compound & symmetry & case & method & result \\
\hline
La$_2$MoO$_6$ & P2$_1$/c & neutral He at an interstitial site, 36-atom host supercell, chemical potentials taken from the elemental phases & HSE06 & ΔE$_f$ 0.30 eV \\
TiZnGa & P6$_3$/mmc & (11$\bar{2}$0) surface, t$_{film}$ = 6.3 Å & PBEsol & work function 4.67 eV \\
Al$_4$Zr$_4$TeSe$_3$ & I4mm & - & PBEsol & cell volume per atom 20.7 Å3/atom \\
KPF6 & R-3 & (11-20) surface, 14.6 Å film & r²SCAN+D3(BJ)-ATM & VBM depth below vacuum 9.70 eV \\